DFT results

compound  space group  case  functional  remark  specific surface energy [J/m²]
(010)-oriented Ti$_{3}$Pt$_{2}$PdZn$_{2}$Al surface  No. 38  thickness t = 12.8 Å  HISS  doubtful: it includes the strain energy of another functional's geometry  2.33